First-principles data

AM05 run on VAlZr6Hf4N12 in #5 finished: average DOS within approximately ±0.4 eV of the Fermi level = 0.341 states/eV per atom, spin polarisation in the vicinity of the Fermi level = 10.32 %, maximum local spin moment = 1.059 μ_B
GGA-PBE run on NbTiN2 (niobium titanium nitride) in #156 finished: average DOS within approximately ±0.2 eV of the Fermi level = 0.706 states/eV per atom, mean magnitude of the group velocity on the Fermi surface = 2.820 10⁵ m/s
GGA-PBE run on CoNiSi4 in Pmmn, (100) surface, 5.7 Å film finished: work function φ = 4.90 eV
r2SCAN meta-GGA run on InGaAl2Se6 in Cm, Ge substituting for Al (4-fold site), 16.7% Ge finished: cell parameter a = 16.81 Å, unit-cell parameter b = 3.825 Å, lattice parameter c = 10.72 Å, average distance from the impurity site to the 4 nearest atoms = 2.512 Å, ΔV_atom/V_atom = 0.597 %
HSE06 hybrid DFT run on ordered Mg0.5Zn0.5Se (10-10) surface in #186, 10.8 Å thick film finished: calculated min. direct gap = 2.390 eV
GGA-PBE run on ordered Si0.5Sn0.5 (110) surface in #216, 6.4 Å layer with hydrogen surface passivation finished: film thickness t between the outermost non-hydrogen atom centers = 4.224 Å, smallest separation between two non-hydrogen atoms = 2.604 Å
LAK run on Sc4AlInN6 (scandium aluminum indium nitride) in #12 (remark: doubtful: it includes the strain energy of another functional's geometry) finished: ΔEf = -1.54 eV per atom
GGA-PBEsol run on As2S3, sheet finished: ionization potential (IP) = 5.78 eV
PBE+D4 run on ordered Ga0.75Al0.25As0.75Sb0.25 (11-20) surface in #156, 4.1 Å thick film finished: electron affinity χ = 3.59 eV
r2SCAN meta-GGA run on ThGaSi in I-4m2, neutral Th vacancy (next to 4 Ga and 8 Si), 30-atom cell finished: mean outward NN displacement Δr around the defect = -0.056 Å, maximum atomic displacement in the host lattice = 0.167 Å
GGA-PBE run on ordered W0.5Mo0.5 (100) surface in #65, 7.9 Å thick film finished: work function φ = 4.04 eV
DFT-LDA run on Ga2NP in #115, S dopant on a N site, substituted fraction x = 1/8 finished: calculated electronic gap between occupied and empty levels = 0.000 eV
SevenNet-l3i5 (machine-learned potential) run on MgZnCd4O6 (magnesium zinc cadmium oxide) in #8 finished: isotropic aggregate VS = 2.114 km s⁻¹, Debye temperature ΘD from the average sound velocity = 286.3 K
DFT-LDA run on InAl2As3 (indium aluminum arsenide) in #156, neutral Li in an interstitial position, supercell size: 24 atoms finished: maximum atomic displacement in the host lattice = 0.101 Å
GGA-PBE run on Na2BaSi4 (sodium barium silicide) in #46, Mg dopant on a Na site (13-fold site), substituted fraction x = 1/8 (remark: doubtful) finished: total spin magnetic moment of the cell = 0.111 μ_B, maximum local spin moment = 0.008 μ_B
MACE-MPA-0 (machine-learned potential) run on Li-In compound Li3In in #225 finished: ΔEf = -0.25 eV per atom
r2SCAN+D3(BJ) run on ordered WS1.25Se0.75 in #8, neutral missing W atom (site 1 of 4), pure-element reservoirs, 24-atom supercell finished: defect formation energy = 5.61 eV
r2SCAN meta-GGA run on ScInAl2O6 (scandium indium aluminum oxide) in #146 (remark: doubtful: it includes the strain energy of another functional's geometry) finished: ΔEf = -3.00 eV per atom
PET-OMAD-S (machine-learned potential) run on Pb3S2Se in #44 (remark: doubtful) finished: ΔEf = -0.54 eV per atom
GGA-PBEsol run on wurtzite GaAs (11-20) surface in #186, 6.0 Å thick film finished: ionization potential (IP) = 5.35 eV [lab value: GaAs (F-43m): ionisation energy = 5.5 eV (photoemission threshold)]
PET-OMAD-S (machine-learned potential) run on Ga5AlAs6 in P3m1, Pb substituting for Ga (site 5 of 5), 1 in 15 finished: substitutional energy = 1.50 eV
PBE0 run on CdAs2 in I4122 finished: calculated VBM–CBM gap = 1.72 eV [lab value: band gap = 1.0 eV (298 K)]
HSE06 hybrid DFT run on GaAl5N6 (gallium aluminum nitride), (10-10) film, t_film ≈ 9 Å, surface ∥ parent {11-20}_hex, In replacing the outermost Al finished: calculated VBM–CBM gap = 2.19 eV
GGA-PBEsol run on Cu4OSe in #215 (remark: doubtful) finished: relative permittivity εr (electronic contribution, averaged over directions) = 8.859, n∞ (orientational average) = 2.976
PET-OMat-S (machine-learned potential) run on Mn-Fe-Ni-Pt compound MnFeNi4Pt2 in #115 finished: mean atomic volume = 12.5 Å3/atom
GGA-PBE run on MgSbF5 in #14 finished: cell parameter a = 5.642 Å, unit-cell parameter b = 10.16 Å, lattice parameter c = 8.122 Å, conventional unit cell angle β = 119.8 degrees
GGA-PBEsol run on NbWMoS6 in Cm (remark: doubtful: it includes the strain energy of another functional's geometry) finished: ΔEf = -1.01 eV per atom
PET-OMat-S (machine-learned potential) run on Zr3Cd in Pm-3m, (111) surface, 10.1 Å film finished: specific surface energy = 1.43 J/m^2
GGA-PBEsol run on PbCsBrCl2 perovskite in #123 finished: density = 4.396 g/cm3, mean nearest-neighbour distance = 3.066 Å, average distance d_avg from Br to the 2 nearest atoms = 2.945 Å, average distance d_avg from Cl to the 2 nearest atoms = 2.806 Å
GGA-PBEsol run on CoCuSi2 (cobalt copper silicide) in #31, (100) facet, 10.2 Å thick film finished: work function φ = 4.79 eV
PBE+D3(BJ) run on Bi2Te3 (bismuth telluride) in #166, Pb dopant on a Bi site, 12.5% Pb doping finished: cell parameter a = 4.360 Å, lattice parameter c = 30.48 Å, average distance from the impurity site to the 6 nearest atoms = 3.191 Å, ΔV_atom/V_atom = -0.557 %
SevenNet-0 (machine-learned potential) run on SnGe in F-43m, In substituting for Sn, 1 in 16 finished: substitutional energy = 0.02 eV